Computed values

Formula	Symmetry	System	Theory	Remark	Result
Rb2PbO3	Pnma	(110) surface, 7.9 Å film	r2SCAN	-	calculated smallest direct gap 2.117 eV
trigonal Ga2Cu2ScCa(11-20) surface	P-3m1	6.4 Å thick film	r2SCAN	-	electron work function 4.0 eV
tetragonal Ir4BaSi4	I4/m	-	SevenNet-l3i5 (machine-learned potential)	without LO-TO splitting	top zone-centre optical mode 494 1/cm
rhombohedral Cu2Ni2Ru(0001) surface	R-3m	10.2 Å thick film	HSE06	-	calculated bandgap 0.0 eV